Calculated properties

- wurtzite AlN (P63mc), C on N's site next to a vacancy of N, charge +3, spin 1/2, about Cs symmetry, nucleus: Al with 3 N at 1.87 to 1.88 Å and 1 C at 2.08 Å, 2.08 Å from the atom with the most spin, mean of 2 alike: DD-PBE0 on HSE06 geometries (remark: the isotropic part lacks core polarization) isotropic ²⁷Al hyperfine coupling a 16.3 MHz, axial ²⁷Al hyperfine coupling b (A∥ = a + 2b) 11.9 MHz
- sapphire (aluminum(III) oxide), interstitial copper atom, charge +3, spin 1, about S6 symmetry, nucleus: Al with 6 O at 1.81 to 2.12 Å, 3.73 Å from the atom with the most spin, mean of 6 alike: DFT-HSE06 (remark: the isotropic part lacks core polarization) isotropic ²⁷Al hyperfine coupling a -0.26 MHz, axial ²⁷Al hyperfine coupling b (A∥ = a + 2b) 0.56 MHz